Q: What does RPBE//rev-vdW-DF2 give for CCOH adsorbed on the Rh(211) surface (remark: the same calculation in rev-vdW-DF2 missed its lab check)?
A: The energy of formation from CH4(g), H2O(g) and H2(g) is 3.03 eV.

Task: estimate the DD-PBE0 result for the O-site Cl dopant in low-density a-InGaZnO4 (4.75 g/cc) (E_F = E_C, relative to ½Cl2 and ½O2, O site bonded in the pristine host to Zn at 1.95, 2.00 and 2.05 Å and In at 2.06 Å) (remark: a learned potential made the glass; not checked against measurements; one site in one model; includes a lasting rearrangement of the glass).
Answer: formation energy in charge state +1 1.98 eV and formation energy in charge state -1 1.14 eV

Task: estimate the r2SCAN+rVV10//rev-vdW-DF2 result for CCHCCH2O adsorbed on the Ru(10-11) surface (remark: the same calculation in rev-vdW-DF2 missed its lab check).
Answer: energy of formation from CH4(g), H2O(g) and H2(g) 3.66 eV

Q: What does optB88-vdW//rev-vdW-DF2 give for MoF adsorbed on Mo(110) already carrying 7.1 N adatoms per square nanometre (A = 1.12 nm²) (remark: the same calculation in rev-vdW-DF2 missed its lab check on clean surfaces)?
A: The formation energy, ΔE_form, using solid Mo, HF gas and H2 gas as references is -0.96 eV and the adsorption energy difference from the bare surface (positive if weaker) is -0.47 eV.